According to HSE06 on r²SCAN geometries, an H atom (neighbours Zn at 1.67 Å (which has 4 O), In at 1.82 Å (5 O); nearest O at 2.44 and 2.55 Å) at interstitial H (charge -1; as H on metal; nearest metals Zn at 1.7 Å, In at 1.8 Å, Ga at 2.8 Å, Ga at 2.9 Å and Ga at 3.4 Å) in a-In–Ga–Zn–O with cation ratio In:Ga:Zn = 1:4:1 (remark: such values missed their lab check, which had only other elements; a learned potential made the glass; usually not the lowest form at this charge) has a quadrupole coupling C_Q of ²H of 0.079 MHz and a field-gradient asymmetry η of 0.17. At the LAK on r²SCAN geometries level, an H atom (neighbours Zn at 1.70 Å (which has 3 O), In at 1.90 Å (5 O), In at 2.26 Å (5 O); nearest O at 2.35 and 2.39 Å) at interstitial H (charge -1; as H on metal; nearest metals Zn at 1.7 Å, In at 1.9 Å, In at 2.3 Å, In at 3.1 Å and In at 3.4 Å) in amorphous indium zinc oxide with an atomic In:Zn ratio of 5:1 (remark: such values missed their lab check, which had only other elements; a learned potential made the glass; usually not the lowest form at this charge) shows a quadrupole coupling C_Q of ²H of -0.046 MHz and a field-gradient asymmetry η of 0.81. According to LAK on r²SCAN geometries, an H atom (neighbours Zn at 1.63 Å (which has 3 O), Zn at 1.73 Å (4 O); nearest O at 2.56 and 2.58 Å) at two interstitial H from a split H2 (charge 0; as one H on metal and a hydroxyl; the metals nearest to either H are Zn at 1.6 Å, Zn at 1.7 Å, Zn at 2.5 Å, Zn at 2.5 Å and In at 2.7 Å) in amorphous indium zinc oxide with an atomic In:Zn ratio of 1:3 (remark: such values missed their lab check, which had only other elements; a learned potential made the glass; includes a lasting rearrangement of the glass) has a quadrupole coupling C_Q of ²H of 0.087 MHz and a field-gradient asymmetry η of 0.03. At the r²SCAN level, an H atom (of a hydroxyl; nearest O at 0.980 and 2.02 Å; its O has Ga at 1.85 Å (which has 4 O), Zn at 2.11 Å (5 O)) at interstitial H (charge -1; as a hydroxyl; nearest metals Ga at 2.3 Å, Zn at 2.5 Å, Zn at 2.8 Å, Ga at 2.9 Å and In at 2.9 Å) in a-In–Ga–Zn–O with cation ratio In:Ga:Zn = 2:3:1 (remark: such values missed their lab check, which had only other elements; a learned potential made the glass; it may ionize in a larger cell; metals trap two of the electrons, and in HSE06 such forms are almost never as stable as charge +1) shows a quadrupole coupling C_Q of ²H of 0.252 MHz and a field-gradient asymmetry η of 0.05. At the LAK on r²SCAN geometries level, an H atom (neighbours Zn at 1.53 Å (which has 2 O); nearest O at 2.73 and 3.01 Å) at an O vacancy with one H 2.4 Å away (charge -1; as H on metal; the missing O was bonded to 1 Ga and 3 Zn; the metals nearest to the vacant site are Zn at 1.6 Å, Ga at 1.8 Å, Zn at 2.0 Å, Zn at 2.5 Å and Zn at 3.5 Å) in amorphous gallium zinc oxide with an atomic Ga:Zn ratio of 1:2 (remark: such values missed their lab check, which had only other elements; a learned potential made the glass; metals trap two of the electrons, and in HSE06 such forms are almost never as stable as charge +1) shows a quadrupole coupling C_Q of ²H of 0.079 MHz and a field-gradient asymmetry η of 0.03. According to r²SCAN, an H atom (of a hydroxyl; nearest O at 0.971 and 2.31 Å; its O has In at 2.18 Å (which has 5 O), In at 2.22 Å (6 O), In at 2.55 Å (6 O)) at interstitial H (charge +1; as a hydroxyl; nearest metals In at 2.6 Å, In at 2.7 Å, In at 2.7 Å, Zn at 2.9 Å and Ga at 2.9 Å) in a-In–Ga–Zn–O with cation ratio In:Ga:Zn = 5:1:6 (remark: such values missed their lab check, which had only other elements; a learned potential made the glass; includes a lasting rearrangement of the glass) has a quadrupole coupling C_Q of ²H of 0.287 MHz and a field-gradient asymmetry η of 0.03. At the r²SCAN level, an H atom (of a hydroxyl; nearest O at 0.971 and 2.17 Å; its O has Zn at 2.01 Å (which has 4 O), In at 2.21 Å (5 O), Zn at 2.23 Å (4 O)) at interstitial H (charge +1; as a hydroxyl; nearest metals Zn at 2.4 Å, In at 2.5 Å, Zn at 2.6 Å, Ga at 2.8 Å and Zn at 3.5 Å) in a-In–Ga–Zn–O with cation ratio In:Ga:Zn = 1:3:2 (remark: such values missed their lab check, which had only other elements; a learned potential made the glass) shows a quadrupole coupling C_Q of ²H of 0.283 MHz and a field-gradient asymmetry η of 0.00. At the r²SCAN level, an H atom (neighbours Ga at 1.53 Å (which has 3 O); nearest O at 2.58 and 2.63 Å) at an O vacancy with one H 4.6 Å away (charge +1; as H on metal; the missing O was bonded to 1 In and 3 Zn; the metals nearest to the vacant site are Zn at 1.9 Å, Zn at 2.3 Å, In at 2.6 Å, Zn at 2.9 Å and Ga at 3.2 Å) in a-InGaZnO4 (cooling rate 270 K/ps) (remark: such values missed their lab check, which had only other elements; a learned potential made the glass; includes a lasting rearrangement of the glass) shows a quadrupole coupling C_Q of ²H of 0.089 MHz and a field-gradient asymmetry η of 0.01.